CaGePd₅ (P4/mmm); r2SCAN; magnetic moment per atom: 0.00 Bohr magnetons per atom
B₁₂Th (Fm3̄m); the bands' velocities (r2SCAN, with PBEsol's spin-orbit correction); bare plasma frequency from the r2SCAN functional, after any correction for spin-orbit effects: 5.85 eV
CoIn₄ (Im3̄m); G0W0 from r2SCAN; inelastic lifetime τ of 2 eV electrons in the G0W0 approximation: 5.8 fs; G₀W₀ IMFP for 2 eV electrons: 6.5 nm; G₀W₀ IMFP for 5 eV electrons: 2.9 nm; inelastic lifetime τ of 2 eV holes in the G0W0 approximation: 5.3 fs; hole λ_inel (2 eV, G₀W₀): 1.9 nm
IO₅Sb (C2/c); HSE06; magnetic moment per atom: 0.00 Bohr magnetons per atom
Ca₃O₁₂Ti₅ (R3̄c); r2SCAN+U; theoretical Eg: 1.47 eV
Sr2Cu2ZrS5 (C2/m); r2SCAN; ΔEf: -1.65 eV per atom
Ca₂Ge₃O₈ (C2/m); HSE06; theoretical Eg: 5.06 eV
perovskite O₃ScSm; a photodiode's simulation (drift-diffusion, with HSE06's gap and AMSET on r2SCAN's bands) (remark: for evenly absorbed light, since the calculation absorbs none); photodiode f_3dB: 1.79 GHz; saturation photocurrent per unit area: 1520.9 A/cm²
BaRh₂Zn₃ (Cmcm); r2SCAN; bulk elastic modulus: 85 GPa
CdInSbTe (Pmn2₁); r2SCAN+rVV10; magnetic moment per atom: 0.00 Bohr magnetons per atom
InO (I4/mmm); r2SCAN; largest eigenvalue of κ_lat (r2SCAN, phonon BTE, T = 300 K): 25.13 W/mK; relative increase in r²SCAN κ_lat at room temperature on removing phonon-isotope scattering: 0.11 %
AlB₂BiO₆ (C2); HSE06; HSE06 Fermi surface complexity factor for electrons: 0.9; smallest principal electron effective mass (HSE06): 1.06 m_0; largest principal electron effective mass (HSE06): 2.87 m_0; smallest HSE06-calculated vertical energy difference between the electron band and the next band near the CB edge: 1.47 eV; assured Fermi surface complexity factor for electrons from HSE06: 0.9; assured m*_DOS,e (HSE06): 1.60 m_0
MgN₂Ti (R3̄m); r2SCANh; ΔEf: -1.59 eV per atom
Au₃BaBi₃ (P6₃/m); r2SCAN+rVV10; shear modulus: 16 GPa; Young modulus: 43 GPa
Mn₃O₁₂Si₃V₂ garnet; r2SCAN+U (remark: the magnetic order is undecided); maximum atomic magnetic moment μ_max: 4.40 μB; μ0M: 1.07 T; FM stabilisation energy against the most favourable competing order: 0.0 meV per magnetic atom
Ca₂O₅U (C2/c); r2SCAN; largest eigenvalue of κ_lat (r2SCAN, phonon BTE, T = 300 K): 5.29 W/mK